First-principles data

According to HSE06, substitutional Ba on the La site in lanthanum indium oxide [P6_3/mmc] (on 1 of 6 sublattice sites) (remark: doubtful: the k-mesh, or the interpolation on it, may be too coarse) has a calculated width of the largest electronic gap close to EF of 3.428 eV and a calculated energy separation between the highest filled and lowest empty states of 0.000 eV.